formula  symmetry  system  theory  result
V2Fe3In  P-3m1  -  PBEsol  magnetic moment per atom 0.00 μB per atom
BaMg4SiAs2  R-3m  -  HSE06  calculated Eg (direct) 1.77 eV
InScTe3  Fddd  -  HSE06  calculated bandgap energy 0.66 eV
SnReF8  P4/mmm  -  r²SCAN  average volume per atom 12.7 Å³ per atom
cubic Fe2CuO4  -  -  r²SCAN  average volume per atom 10.5 Å³ per atom
PbCdCa  P-62m  -  PBE  magnetic moment per atom 0.00 μB per atom
Be3Fe  P4/mmm  -  r²SCAN  magnetic moment per atom 0.08 μB per atom
NaLiN  I4/mmm  -  r²SCAN+rVV10  ΔHf 0.00 eV atom⁻¹
WTaC  P2_12_12  spin-paired calculation  r²SCAN  average volume per atom 13.0 Å³ per atom
WCrKF7  Cm  -  r²SCAN+U  ΔHf -2.77 eV atom⁻¹
Sn3Ba5  I4/mcm  spin-paired calculation  r²SCAN  ΔHf -0.77 eV atom⁻¹
WAgCsO4  I-4  -  r²SCAN+rVV10  crystallographic density Dx 5.48 g/cm^3; cohesion energy 5.26 eV atom⁻¹